Compound	Space group	Functional	Result
Mg6Pt2Au	#164	DFT-r2SCAN	mean Bader charge (Mg) 1.53 e; mean Bader charge (Pt) -3.47 e; mean Bader charge (Au) -2.27 e
Co3W(PO4)6	#1	r2SCAN+U	volume 13.1 Å³ per atom
Ca2YbRuO6	#14	DFT-r2SCAN	mean electron mass 15.00 electron masses
Ba4AlSbO8	#65	DFT-r2SCAN	distance to the next valence band 0.00 eV
Cs4BrClF2	#10	DFT-HSE06	theoretical band gap 5.87 eV
NaLiMoCl6	P-31c	r2SCAN+U	energy of formation -1.52 eV per atom
Sr2Ni3CuSb4	#115	DFT-r2SCAN	states at the Fermi level 0.46 per eV per atom
LaYPSe	#160	r2SCAN+rVV10	wavelength (dip in reflectance) 710 nm; reflectance (dip in reflectance) 5 %
EuPd3S4	#223	DFT-r2SCAN	permittivity at 633 nm (ε1) 9.0; permittivity at 633 nm (ε2) 15
C16H20S2	#20	DFT-HSE06	theoretical band gap 2.76 eV
Ba8Sb5I	#82	r2SCAN+rVV10 shifted to the HSE06 gap	refractive index at long wavelengths 2.95; electronic permittivity 8.72; refractive index at 589 nm 4.29; birefringence at long wavelengths 0.063; birefringence at 589 nm 0.054; onset of direct absorption at 1 per μm 1.55 eV
C8H12F6N4O6S2Zn	#2	r2SCAN + spin-orbit coupling	valence spin splitting 0.00 meV; valence spin splitting coefficient α 0.00 eV Å; conduction spin splitting 0.00 meV; conduction spin splitting coefficient α 0.00 eV Å
Na4Pd(PO4)2	#12	DFT-r2SCAN	mean Bader basin volume (Na) 8.5 Å³; mean Bader basin volume (Pd) 20.5 Å³; mean Bader basin volume (P) 2.9 Å³; mean Bader basin volume (O) 16.6 Å³
SrIrPd2Al4	#166	DFT-r2SCAN	volume 18.8 Å³ per atom
K2NaNpO4	#10	r2SCAN+U	other spins edge below the valence band top 1.25 eV; other spins edge above the conduction band bottom 0.48 eV
TiNb2Ge	#63	DFT-r2SCAN	nearest neighbours (Ti–Ge) 2.61 Å; nearest neighbours (Nb–Nb) 2.70 Å